Computed values

Formula & Case & Method & Remark & I_IR per cell (E ⊥ surface) [km/mol] \\
\hline
SiO₂(101) (α-cristobalite, 4.9 single silanols/nm²) & band of the Si-O stretch of O bonded to Hf and Si (mixed with the Hf-O stretch of O bonded to Hf and Si; one mode per cell) at the reacting site before the step Hf-O-H* + InMe3 → Hf-O-InMe2* + CH4 (earlier: HfCl4 binds at O-H and loses Cl as HCl, then H2O replaces the grafted group's Cl with OH, releasing HCl (three times)), simulation cell of 1.6 nm² & PBEsol & not checked against measurements & 180 \\